Calculated properties

compound & symmetry & case & functional & remark & result \\
\hline
structurally rearranged, initially clean (001) face of monoclinic HfO$_2$ that has adsorbed 5.7 HF molecules per square nanometer & - & removal of one surface atom as HfF4(g), surface unit cell of 1.05 nm² & HSE06//r2SCAN+rVV10 & not checked against measurements; a rebuilt layer, which a real surface needn't reach; an upper bound & removal energy of the most easily removed site found, with surface species providing any ligands 4.47 eV \\
a-WO$_3$ surface (4.1 OH nm⁻²) representing the native oxide of tungsten & - & reaction HfCp2Me2 → Hf(C5H5)2Me* + Me* (HfCp2Me2 = bis(cyclopentadienyl)dimethylhafnium), 1.46 nm² periodic slab, gas held at 10 Pa & transition-state theory on optB88-vdW//r2SCAN+rVV10 & r2SCAN+rVV10 missed its lab check on sticking probabilities; one patch of a glass that a learned potential made; the product can fall back, so it assumes a further step that takes 1 s; with estimated vibrations & log10 of net reaction events per site per second at 150 °C, disregarding competing reactions 3.0; log10 of net reaction events per site per second at 250 °C, disregarding competing reactions 1.6; log10 of net reaction events per site per second at 350 °C, disregarding competing reactions -1.0; log10 of net reaction events per site per second at 450 °C, disregarding competing reactions -2.9 \\
reaction W((CH3)3CN)* + O* → W(CH3C(CH2)(CH3)N)* + OH* on W(110) & - & - & optB88-vdW//rev-vdW-DF2 & this method puts whole depositions too far uphill; a bond is so stretched that an adsorbate may be little more than its pieces; a ligand is bound by another atom than usual & reaction energy E$_{rxn}$, non-interacting separate adsorbates 1.12 eV \\
HfCl$_4$/Cl/Si$_{0.5}$Ge$_{0.5}$(100)-(2×1) with 1 ML Cl, i.e. one Cl per surface dimer atom & - & molecular adsorption, coverage 0.82 nm⁻² & HSE06-D3//r2SCAN+rVV10 & not checked against measurements; one random arrangement of the alloy & E$_{ad}$ (negative values indicate attraction to the surface) -0.46 eV \\
gaseous Ir(PF3)3⁺ & - & singlet, cation of: tris(trifluorophosphine)iridium & ωB97X-D3(BJ) & - & Hirshfeld partial charge on iridium 0.02 e; least positive Hirshfeld charge on one trifluorophosphine ligand 0.32 e; most positive Hirshfeld charge on one trifluorophosphine ligand 0.33 e \\
amorphous mixed oxide of indium, gallium and zinc in the atomic proportions 5:1:3 & - & O atom (bonded to 2 In and 1 Zn; to 2 In, 1 Ga and 1 Zn without the defect; 2.33 Å from the defect) at an O vacancy (charge +2; the missing O was bonded to 2 In and 1 Zn; nearest metals Zn at 2.0 Å, In at 2.4 Å, In at 2.5 Å, In at 3.4 Å and In at 3.5 Å) & HSE06 on r2SCAN geometries & such values missed their lab check; a learned potential made the glass & nuclear quadrupole coupling constant C_Q of ¹⁷O 4.56 MHz \\
gaseous Ga(dmae) & - & dmae: 2-dimethylaminoethoxo & PBE0-D3(BJ) & - & distance from the central Ga to the ligand O atom 1.858 Å; distance from the central Ga to the ligand N atom 2.426 Å; partial charge on the central Ga from IAO population analysis 0.32 e; central-atom Ga charge from Bader charge analysis 0.65 e \\
HCO/Rh(111) & - & - & RPBE//rev-vdW-DF2 & the same calculation in rev-vdW-DF2 missed its lab check; some starts fell apart, so it may be short-lived & E$_{form}$ (ref. CH$_4$(g), H$_2$O(g), H$_2$(g)) 1.91 eV \\
second intermediate in the aqueous cleavage of the Hf-O bond of Hf(OH)3-OTi(OH)3 (a cluster model of doped or mixed HfO2) by HF & - & 3 further explicit waters, etchant at 1 mol/L, a path on which the metal first binds the new group; at this point: with the bond whole and a new group other than water on the metal & B3LYP-D4/C-PCM & - & Hf–O distance to the leaving group 2.221 Å; new Hf–F bond length 1.993 Å; new bond–leaving group bond angle 166 deg \\
Pb$_2$ZrTiO$_6$ & R3m & Bi$_\text{Pb}$, 3a site, CN = 9 (O), d$_{avg}$ = 2.77 Å & r2SCAN with HSE06 band edges + a polaron self-interaction correction & a lower state may be missing; a charge may not be stable; this method missed its lab check on levels & ZPL energy for hole capture by the 0 charge state 3.31 eV; Franck-Condon shift d$_{FC}$ for capture of a hole by a center of charge 0 0.76 eV; average phonon energy for hole capture in charge state 0 77 meV; classical hole capture barrier from the configuration coordinate diagram (initial charge 0) 2.15 eV; PL FWHM (300 K, hole capture, initial charge 0) 0.60 eV \\
gas-phase reaction RuCp2 + NH3 → RuCp(NH2) + CpH & - & - & transition-state theory on PBE0-D3(BJ) & not checked against measurements; the saddle lies below the separated products; the barrier from the reactants' complex may be much higher & log10 k$_{eff}$ (s⁻¹) per molecule at 100 Pa co-reactant pressure and 200 °C -22.7; log10 k$_{eff}$ (s⁻¹) per molecule at 100 Pa co-reactant pressure and 300 °C -17.0; log10 k$_{eff}$ (s⁻¹) per molecule at 100 Pa co-reactant pressure and 400 °C -13.6 \\
interstitial Ru in amorphous Al$_3$O$_3$N & - & charge +2 e, most stable site in each amorphous cell, cell-averaged & DFT (r2SCAN) & this method missed its lab check; a learned potential made the glass & nearest-neighbour distance from Ru 1.97 Å \\
amorphous SiO$_2$ film surface with an areal OH density of 4.1/nm² & - & reaction Ru(tmm)(CO)3 → Ru(tmm)(CO)2* + CO (Ru(tmm)(CO)3 = tricarbonyl(trimethylenemethane)ruthenium) at a full inhibitor layer of 2,2,6,6-tetramethyl-3,5-heptanedione (enol) (bound by Hthd + OH* → C11H19O2* + H2O; 1.4 per nm²), 1.45 nm² periodic slab, gas held at 10 Pa & transition-state theory on optB88-vdW//r2SCAN+rVV10 & not checked against measurements; an unconfirmed saddle; one patch of a glass that a learned potential made; the reference layer relaxed to a lower form; the slab has a lower form; with estimated vibrations & Arrhenius activation energy referenced to the adsorbed state at 250 °C 2.13 eV; log10 k$_{fwd}$ (k$_{fwd}$ in s⁻¹, adsorbed reactant) at 250 °C -8.6; log10 of the backward rate constant (s⁻¹) at 250 °C 7.9; log10 of the reactive sticking coefficient at 250 °C -20.0 \\
gas-phase reaction O3 → O2 + O & - & - & r2SCAN+rVV10//PBE0-D3(BJ) & not checked against measurements & reaction enthalpy at 298 K 95.3 kJ/mol \\
reaction CH$_2$CHCHC* → CHCHCHC* + H* on Ru/Si-terminated CsCl-type RuSi(110) & - & - & harmonic transition-state theory on RPBE//rev-vdW-DF2 & - & lg(k$_{fwd}$/s⁻¹) at 200 °C 4.1; lg(k$_{fwd}$/s⁻¹) at 300 °C 5.8; lg(k$_{fwd}$/s⁻¹) at 400 °C 6.9; common logarithm of the rate constant of the back reaction in s⁻¹ per site, at 300 °C and unit coverages 9.9 \\
Ti$_2$CN & I4$_1$/amd & vacancy-mediated migration of copper, ordered alloy, substitutional on the Ti site, paired with a Ti vacancy & PBEsol on r2SCAN geometries & not checked against measurements; activation energies built on it missed their lab check & migration barrier in all three dimensions 3.50 eV; highest transition-state energy among the impurity hops, referenced to the ground-state impurity–vacancy complex 0.79 eV \\